DFT results

quartz (SiO2) in P3221, No. 154, H interstitial, charge 0, spin 1/2, about C2 symmetry, nucleus: O with 2 Si at 1.61 Å, 2.72 Å from the atom with the most spin, mean of 2 alike / DD-PBE0 on HSE06 geometries (remark: this charge is never the stable one) / isotropic ¹⁷O hyperfine coupling a: -1.68 MHz / axial ¹⁷O hyperfine coupling b (A∥ = a + 2b): -1.81 MHz / quadrupole coupling eQVzz/h of ¹⁷O: -5.57 MHz / net spin on the atom (in its Voronoi cell): 0.008 electrons